DFT results

- wurtzite gallium mononitride, defect pair of a manganese-for-gallium substitution and interstitial beryllium, charge state +1, Cs symmetry: HSE06 at r2SCAN's lattice mean separation of the defect's beryllium atom from 3 neighbouring nitrogen atoms 1.684 angstrom